the HfGeO4(100) surface [No. 65] (13.1 Å film) was studied in optB86b-vdW, where its electron affinity equals 7.04 eV.
Cl on the B site (Cl(B)) in ZrTaB2 [No. 166] (12.5% Cl) was studied in GGA-PBE, where its density of states within about 0.4 eV of the Fermi level equals 0.318 states/eV per atom.
Within PET-OMat-S (machine-learned potential), the Ta2NbC3(001) surface [No. 71] (4.7 Å film) is found to have a surface energy of 3.07 J/m².
MnFe3N [No. 166] was studied in GGA-PBEsol, where its lattice constant a equals 5.304 Å, its lattice constant c equals 6.478 Å, its density equals 7.463 g/cm³, its mean distance to the nearest neighbour equals 2.028 Å and its mean distance from Mn to its 12 nearest neighbours equals 2.650 Å.